Calculated properties

| Compound | Symmetry | System | Functional | Remark | Empty surface states below conduction bottom [eV] | Tensile surface stress averaged over directions [N/m] |
|---|---|---|---|---|---|---|
| Ba<sub>3</sub>MgGeN<sub>4</sub> (100) | Pnna | outermost layer 2 Ba, subsurface 2 N and 2 N | r²SCAN | The ionisation energy lies outside the usual range, so it may be wrong | 1.59 | 0.9 |
| K<sub>2</sub>NaAlP<sub>2</sub> (010) | Ibam | outermost layer K, subsurface P | r2SCAN+rVV10 | - | 0.94 | 0.4 |
| BiNiO(AsO4) | P-1 | (12-1) surface, ending in O (out of 3 O) over Ni, BiO, As, O, 2 O (out of 3 O) and 3 O | r2SCAN+U | - | 0.82 | 0.9 |
| ZnBeTe2 | I-42d | (102) surface, ending in Te over Zn2Be2Te2 | r2SCAN+rVV10 | - | 0.18 | 0.3 |